r²SCAN on HSE06 geometries predicts that the Zn(Al)-Zn(Al) associate in 2H-AlN (charge 0, spin 1, about Cs symmetry, nucleus: Zn with 4 N at 1.97 to 2.20 Å, part of the defect, 2.2 Å from the atom with the most spin) (remark: sensitive to the k-mesh) has a ⁶⁷Zn quadrupolar coupling constant CQ of 50.5 MHz and an integrated spin magnetization in the atom's Voronoi volume of 0.058 electrons. DD-PBE0 on HSE06 geometries predicts that a Zn(Si) center in zinc-blende SiC (3C polytype, charge -1, spin 1/2, about C3v symmetry, nucleus: Zn with 4 C at 2.01 to 2.19 Å, part of the defect, 2.19 Å from the atom with the most spin) has a ⁶⁷Zn quadrupolar coupling constant CQ of 48.4 MHz and an integrated spin magnetization in the atom's Voronoi volume of 0.077 electrons.